HISS gives near-interface H interstitial in the o-HfO₂(100)/a-SiO₂ stack (amorphous SiO₂ layer, 1.5 Å away from interface 2, bonded to 1 oxygen when the charge is +1, and to 1 hafnium and 1 silicon when it is -1) (remark: one site in one model; a metastable level in HSE06; the H stays a proton, with its electrons on the stack's own atoms; its depth differs with its charge; the same calculation in HSE06 missed its lab check) an ε(0/-1) − E_VBM (orthorhombic HfO₂) of 3.32 eV. HISS gives an O vacancy near the interface of orthorhombic HfO2(100) on amorphous Al2O3 (5.1 Å into the amorphous Al2O3 from interface 2, at a site bonded to 3 Al) (remark: one site in one model; a lower structure may be missing; the same calculation in HSE06 missed its lab check) an ε(+2/0) − E_VBM (orthorhombic HfO₂) of 4.05 eV.